DFT results

crystal	case	functional	remark	result
reaction HCOOH* → HCO* + OH* on Ru(0001) precovered with 1.3 cod per nm²	1.59 nm² cell, cod: 1,5-cyclooctadiene	harmonic transition-state theory on RPBE//rev-vdW-DF2	-	log10 of the forward rate constant in s⁻¹ (200 °C) 7.3; log10 of the forward rate constant in s⁻¹ (300 °C) 8.2; log10 of the forward rate constant in s⁻¹ (400 °C) 8.8; log10 of the backward rate constant in s⁻¹ (300 °C, per site at unit coverages) 7.3
elementary step Cu(CH3CH(CH2)CH3)* -> Cu* + CH3CH(CH2)CH3* over Al/Cu-terminated η2-CuAl(001), axis setting b < c < a	-	harmonic transition-state theory on r²SCAN+rVV10//rev-vdW-DF2	the same calculation in rev-vdW-DF2 missed its lab check on barriers	log10 of the forward rate constant in s⁻¹ (200 °C) 3.2; log10 of the forward rate constant in s⁻¹ (300 °C) 4.8; log10 of the forward rate constant in s⁻¹ (400 °C) 5.9; log10 of the backward rate constant in s⁻¹ (300 °C, per site at unit coverages) 7.3
the reaction SiCl* + H* → HCl* + Si* on Rh(100)	-	harmonic transition-state theory on RPBE//rev-vdW-DF2	the path's real top is probably higher; probably too high; only an estimate, as no saddle converged; a reactant or product has no intact minimum	log10 of the forward rate constant in s⁻¹ (200 °C, per site at unit coverages) -1.9; log10 of the forward rate constant in s⁻¹ (300 °C, per site at unit coverages) 1.0; log10 of the forward rate constant in s⁻¹ (400 °C, per site at unit coverages) 3.1
SiH4* → SiH3* + H* on Ir(211) with 1.6 hfac ligands per nm² preadsorbed	1.82 nm² cell, hfac: hexafluoroacetylacetonate	harmonic transition-state theory on rev-vdW-DF2	this method missed its lab check on clean surfaces' barriers; it may split as it lands; the saddle is mainly another motion than the bond's breaking; may be too fast, as any rise to the separated fragments isn't counted; a reactant or product has no intact minimum	log10 of the forward rate constant in s⁻¹ (200 °C) 9.3; log10 of the forward rate constant in s⁻¹ (300 °C) 9.6; log10 of the forward rate constant in s⁻¹ (400 °C) 9.8
cyclo[C(CH3)N(CH3)SiHN(CH3)]* → SiHN(C(CH3)(NCH3))(CH3)* over the (0001)-oriented Co surface	-	harmonic transition-state theory on r²SCAN+rVV10//rev-vdW-DF2	the same calculation in rev-vdW-DF2 missed its lab check on barriers; DFT didn't follow the whole path	log10 of the forward rate constant in s⁻¹ (200 °C) 12.4; log10 of the forward rate constant in s⁻¹ (300 °C) 12.5; log10 of the forward rate constant in s⁻¹ (400 °C) 12.6; log10 of the backward rate constant in s⁻¹ (300 °C) 10.2
fragmentation of surface-bound SiH3CH3 into CH3 and SiH3 adsorbates on Si-terminated Mo3Si(110) after preadsorption of 17.7 × 10¹⁴ F atoms/cm²	1.35 nm² cell	harmonic transition-state theory on RPBE//rev-vdW-DF2	the surface itself rearranges; the layer rearranges into a higher form than its reference, and a lower one may exist; only an estimate, as no saddle converged; the reactant is unbound in this method, so this means little	log10 of the forward rate constant in s⁻¹ (200 °C) -38.5; log10 of the forward rate constant in s⁻¹ (300 °C) -30.0; log10 of the forward rate constant in s⁻¹ (400 °C) -24.1
the reaction Al(acac)Cl* → AlCl* + acac* on Al-terminated NiAl(100)	acac: acetylacetonate	harmonic transition-state theory on RPBE//rev-vdW-DF2	the saddle has no imaginary mode on a rigid slab	log10 of the forward rate constant in s⁻¹ (200 °C) 5.2; log10 of the forward rate constant in s⁻¹ (300 °C) 6.7; log10 of the forward rate constant in s⁻¹ (400 °C) 7.8; log10 of the backward rate constant in s⁻¹ (300 °C, per site at unit coverages) 5.1
the reaction MoCl5* → MoCl4* + Cl* on Mo(110) precovered with 10.7 Si per nm²	1.12 nm² cell	harmonic transition-state theory on RPBE//rev-vdW-DF2	an adsorbed state may be short-lived; it may split as it lands; no saddle, as the path falls straight to the products; may be too fast, as any rise to the separated fragments isn't counted	log10 of the forward rate constant in s⁻¹ (200 °C) 8.7; log10 of the forward rate constant in s⁻¹ (300 °C) 9.3; log10 of the forward rate constant in s⁻¹ (400 °C) 9.8
reaction SiH2Cl2* → SiH2Cl* + Cl* on Si-terminated C54-TiSi2(111) precovered with 3.9 (Cp) per nm²	1.82 nm² cell	harmonic transition-state theory on r²SCAN+rVV10//rev-vdW-DF2	the same calculation in rev-vdW-DF2 missed its lab check on clean surfaces' barriers; the layer has a lower arrangement that the search missed; the barrier may be too high, as the path starts above the reactants' lowest state; only an estimate, as no saddle converged; further bonds break past the saddle	log10 of the forward rate constant in s⁻¹ (200 °C) -1.8; log10 of the forward rate constant in s⁻¹ (300 °C) 0.4; log10 of the forward rate constant in s⁻¹ (400 °C) 2.0; log10 of the reaction probability per collision from the gas (300 °C, if the layer doesn't block it) -12.5
reaction of adsorbed Si3H8 with adsorbed chlorine to form adsorbed SiH3SiH2SiH2 and adsorbed HCl on Ni/Si-terminated NiSi(111) carrying 6.9 preadsorbed Cl atoms per nm²	1.16 nm² cell	harmonic transition-state theory on optB88-vdW//rev-vdW-DF2	the same calculation in rev-vdW-DF2 missed its lab check on clean surfaces' barriers; an adsorbed state may be short-lived; the layer rearranges into a higher form than its reference, and a lower one may exist; the surface itself rearranges	log10 of the forward rate constant in s⁻¹ (200 °C, per site at unit coverages) -1.6; log10 of the forward rate constant in s⁻¹ (300 °C, per site at unit coverages) 0.9; log10 of the forward rate constant in s⁻¹ (400 °C, per site at unit coverages) 2.6
the reaction SiF* → F* + Si* on Pt(111)	-	harmonic transition-state theory on RPBE//rev-vdW-DF2	the saddle has no imaginary mode on a rigid slab	log10 of the forward rate constant in s⁻¹ (200 °C) -13.7; log10 of the forward rate constant in s⁻¹ (300 °C) -9.0; log10 of the forward rate constant in s⁻¹ (400 °C) -5.7; log10 of the backward rate constant in s⁻¹ (300 °C, per site at unit coverages) 12.8
reaction Mo((CH3)3CN)2(N(CH3)2)2* → Mo((CH3)3CN)2(CH3NCH2)(N(CH3)2)* + H* on Si-terminated tetragonal MoSi2(112) precovered with 2.4 N(CH3)2 per nm²	1.65 nm² cell	harmonic transition-state theory on RPBE//rev-vdW-DF2	may be too fast, as any rise to the separated fragments isn't counted; the reactant is unbound in this method, so this means little	log10 of the forward rate constant in s⁻¹ (200 °C) -15.2; log10 of the forward rate constant in s⁻¹ (300 °C) -10.6; log10 of the forward rate constant in s⁻¹ (400 °C) -7.3
reaction Al(CH3CH(CH2)CH3)2* → Al(CH3CH(CH2)CH3)* + CH3CH(CH2)CH3* on Al-terminated Ni2Al3(10-11)	-	harmonic transition-state theory on optB88-vdW//rev-vdW-DF2	the same calculation in rev-vdW-DF2 missed its lab check on barriers; the saddle has no imaginary mode on a rigid slab	log10 of the forward rate constant in s⁻¹ (200 °C) 11.1; log10 of the forward rate constant in s⁻¹ (300 °C) 11.3; log10 of the forward rate constant in s⁻¹ (400 °C) 11.5; log10 of the backward rate constant in s⁻¹ (300 °C, per site at unit coverages) 5.2
reaction HfCpCl3* + SiCl3* → HfCpCl2* + SiCl4* on Si-terminated HfSi(210) (axes b < c < a)	-	harmonic transition-state theory on rev-vdW-DF2	this method missed its lab check on barriers	log10 of the forward rate constant in s⁻¹ (200 °C, per site at unit coverages) -6.8; log10 of the forward rate constant in s⁻¹ (300 °C, per site at unit coverages) -3.1; log10 of the forward rate constant in s⁻¹ (400 °C, per site at unit coverages) -0.5
the reaction Al(C2H5)I* → AlI* + C2H5* on Al/Cu-terminated θ-CuAl2(101)	-	harmonic transition-state theory on RPBE//rev-vdW-DF2	-	log10 of the forward rate constant in s⁻¹ (200 °C) 2.9; log10 of the forward rate constant in s⁻¹ (300 °C) 4.5; log10 of the forward rate constant in s⁻¹ (400 °C) 5.6; log10 of the backward rate constant in s⁻¹ (300 °C, per site at unit coverages) 4.5
chlorine transfer to the surface (SiCl4* → SiCl3* + Cl*) on tetragonal WSi2(112) with Si termination and an initial Si adatom density of 14.5 nm⁻²	1.24 nm² cell	harmonic transition-state theory on r²SCAN+rVV10//rev-vdW-DF2	the same calculation in rev-vdW-DF2 missed its lab check on clean surfaces' barriers; an adsorbed state may be short-lived; the search may have missed a lower arrangement of the layer; the saddle is mainly another motion than the bond's breaking	log10 of the forward rate constant in s⁻¹ (200 °C) 6.9; log10 of the forward rate constant in s⁻¹ (300 °C) 7.8; log10 of the forward rate constant in s⁻¹ (400 °C) 8.5
reaction Ru(Me-amd)2(CO)2* → Ru(Me-amd)(CO)2* + Me-amd* on Al-terminated RuAl(100) precovered with 1.9 Me-amd per nm²	1.61 nm² cell, Me-amd: N,N'-dimethylacetamidinate	harmonic transition-state theory on optB88-vdW//rev-vdW-DF2	the same calculation in rev-vdW-DF2 missed its lab check on clean surfaces' barriers; DFT didn't follow the whole path; may be too fast, as any rise to the separated fragments isn't counted	log10 of the forward rate constant in s⁻¹ (200 °C) 6.0; log10 of the forward rate constant in s⁻¹ (300 °C) 7.2; log10 of the forward rate constant in s⁻¹ (400 °C) 8.0
SiF3CH3* → SiF2CH3* + F* on Co/Si-terminated CoSi2(110)	-	harmonic transition-state theory on optB88-vdW//rev-vdW-DF2	the same calculation in rev-vdW-DF2 missed its lab check on barriers	log10 of the forward rate constant in s⁻¹ (200 °C) 0.7; log10 of the forward rate constant in s⁻¹ (300 °C) 2.7; log10 of the forward rate constant in s⁻¹ (400 °C) 4.1; log10 of the backward rate constant in s⁻¹ (300 °C, per site at unit coverages) 2.1; log10 of the reaction probability per collision from the gas (300 °C) -9.7
reaction Al(N(CH3)2)3* + ZrCp2Cl2* → Al(N(CH3)2)3Cl* + ZrCp2Cl* on Al-terminated D023-ZrAl3(110)	-	harmonic transition-state theory on optB88-vdW//rev-vdW-DF2	the same calculation in rev-vdW-DF2 missed its lab check on barriers	log10 of the forward rate constant in s⁻¹ (200 °C, per site at unit coverages) -0.6; log10 of the forward rate constant in s⁻¹ (300 °C, per site at unit coverages) 1.7; log10 of the forward rate constant in s⁻¹ (400 °C, per site at unit coverages) 3.2; log10 of the backward rate constant in s⁻¹ (300 °C, per site at unit coverages) 1.7
the reaction Ta(CH3O)4(NH)* → Ta(CH3O)3(NH)* + CH3O* on N-terminated ε-TaN(10-11)	-	harmonic transition-state theory on r²SCAN+rVV10//rev-vdW-DF2	the same calculation in rev-vdW-DF2 missed its lab check on barriers; the barrier may be too low, as DFT didn't follow the whole path	log10 of the forward rate constant in s⁻¹ (200 °C) 12.0; log10 of the forward rate constant in s⁻¹ (300 °C) 12.2; log10 of the forward rate constant in s⁻¹ (400 °C) 12.4; log10 of the backward rate constant in s⁻¹ (300 °C, per site at unit coverages) 1.1
the reaction H2* → 2 H* on Al-terminated Al3Ta(110) precovered with 15.8 Ta per nm²	1.4 nm² cell	harmonic transition-state theory on optB88-vdW//rev-vdW-DF2	the same calculation in rev-vdW-DF2 missed its lab check on clean surfaces' barriers; an adsorbed state may be short-lived; it may split as it lands	log10 of the forward rate constant in s⁻¹ (200 °C) 12.6; log10 of the forward rate constant in s⁻¹ (300 °C) 12.6; log10 of the forward rate constant in s⁻¹ (400 °C) 12.5
scission of surface-bound CHCHC into surface-bound CHC and CH on the Si/Ti termination of Ti5Si3(0001)	-	harmonic transition-state theory on optB88-vdW//rev-vdW-DF2	the same calculation in rev-vdW-DF2 missed its lab check on barriers; the program warned about an electronic state	log10 of the forward rate constant in s⁻¹ (200 °C) 0.2; log10 of the forward rate constant in s⁻¹ (300 °C) 2.4; log10 of the forward rate constant in s⁻¹ (400 °C) 4.0; log10 of the backward rate constant in s⁻¹ (300 °C, per site at unit coverages) -6.3